PtAlGe [F-43m, cubic], wavelength: 633, thickness: 10 / PBEsol, for the best-conducting or the mean polarisation / lowest plasmon energy (best-conducting or mean polarization) 17.31 eV
ZrNiP [P63/mmc] / r2SCAN, for the best-conducting or the mean polarisation / lowest plasmon energy (best-conducting or mean polarization) 17.67 eV
Na4BaTe2 [R3m, rhombohedral] / r2SCAN+rVV10, for the best-conducting or the mean polarisation / lowest plasmon energy (best-conducting or mean polarization) 1.49 eV
Ba2AlGeF2 [P63/mmc, hexagonal] / r2SCAN+rVV10, for the best-conducting or the mean polarisation / lowest plasmon energy (best-conducting or mean polarization) 0.87 eV